Calculated properties

## ordered NbAs₀.₂₅P₀.₇₅ (space group C2), (001) in-plane biaxial strain of +2.4%
DFT-r2SCAN results
electronic density of states near the Fermi level (within about 0.2 eV): 0.133 states/eV per atom
total energy per atom referenced to zero strain: 22.68 meV atom⁻¹
half-trace of the in-plane stress tensor (compression negative): 9.055 GPa

## yttrium arsenide (space group Fm3̄m), constrained to the YSb lattice
PBE+SOC results
electronic density of states near the Fermi level (within about 0.2 eV): 0.087 states/eV per atom

## Mn₂Na₂AsSb (space group P4mm)
DFT-PBE results
remark: not the ground state
electronic density of states near the Fermi level (within about 0.2 eV): 0.651 states/eV per atom
spin polarization P close to the Fermi level: -22.87 %
largest local magnetic moment (spin contribution): 2.396 μ_B

## IrCoSi4 (space group R-3m)
DFT-PBE results
electronic density of states near the Fermi level (within about 0.2 eV): 0.359 states/eV per atom

## Ni₂PtFe (space group Pmma), +3% (100) biaxial strain, out-of-plane dimension fixed
DFT-PBEsol results
electronic density of states near the Fermi level (within about 0.2 eV): 0.816 states/eV per atom
spin polarization P close to the Fermi level: -56.64 %
largest local magnetic moment (spin contribution): 3.048 μ_B
total energy per atom referenced to zero strain: 32.53 meV atom⁻¹
half-trace of the in-plane stress tensor (compression negative): 13.71 GPa

## Ti2Ru3RhAl2 (space group P4/mmm), +2% biaxial strain in the (001) plane
DFT-PBEsol results
electronic density of states near the Fermi level (within about 0.2 eV): 0.383 states/eV per atom
total energy per atom referenced to zero strain: 13.54 meV atom⁻¹
half-trace of the in-plane stress tensor (compression negative): 8.205 GPa

## titanium arsenide (space group P6₃/mmc), (0001) in-plane biaxial strain of -2%
DFT-PBEsol results
electronic density of states near the Fermi level (within about 0.2 eV): 0.427 states/eV per atom

## Ni₃GeSi (space group Cmcm), sheared by +4.5% between the [001] and [100] axes
DFT-PBEsol results
electronic density of states near the Fermi level (within about 0.2 eV): 0.403 states/eV per atom
total energy per atom referenced to zero strain: 8.446 meV atom⁻¹
stress in shear: 4.950 GPa